Crystal	Case	Method	Ta-Br distance in the transition state (breaking bond) [Å]	Br-Si distance in the transition state (forming bond) [Å]	Magnitude of the transition state's imaginary frequency (rigid slab) [cm-1]	Net Bader charge on the adsorbate in the transition state [e]	Zero-point correction to the forward barrier [eV]
reaction TaBr5* + Si* → TaBr4* + SiBr* on Si-terminated TaSi2(10-12) precovered with 11.8 Si per nm²	1.53 nm² cell	rev-vdW-DF2	3.21	2.43	15	-0.03	-0.02